NiNb2Se4S2 (C2/m) was studied in r2SCAN+rVV10, where its C44 equals 24.3 GPa, its C55 equals 8.5 GPa, its C66 equals 8.2 GPa, its C15 equals 4.5 GPa, its C25 equals -0.1 GPa and its C35 equals 6.1 GPa.
PdBaKH3 (P63/mmc) was studied in r2SCAN, where its Eg (r2SCAN, no SOC) equals 1.75 eV.
Within r2SCAN, In2MgCa (P4/mmm) is found to have an electronic DOS at the Fermi energy of 0.31 per eV per atom.
Within r2SCAN, Sc5Zr3 (Pmn21) is found to have a formation energy from the elements of 0.01 eV atom⁻¹.